compound & space group & method & remark & formation energy [eV/atom] & experimental value \\
\hline
HfZrSnSe6 & P3m1 & optB88-vdW & doubtful: it includes the strain energy of another functional's geometry & -1.04 & - \\
InLiSe & P4/mmm & PBE & - & -0.51 & - \\
wurtzite GaSb & P6_3mc & PBEsol & - & -0.11 & GaSb (F-43m): formation enthalpy -41.84 kJ/mol (298 K) \\
Sn2Ge5Pb & R3m & r2SCAN+rVV10 & doubtful: it includes the strain energy of another functional's geometry & 0.15 & - \\
Nb2CoCuSn2 & P3m1 & PBE & - & 0.05 & - \\
rutile-type WO2 & - & r2SCAN & doubtful: it includes the strain energy of another functional's geometry & -2.01 & WO2 (P21/c): formation enthalpy -570 kJ/mol, or -1.97 eV/atom (298 K) \\
SnSiGe2 & R3m & PBE & - & 0.09 & - \\
InGa5Al2As8 & Cm & PBEsol & - & -0.31 & - \\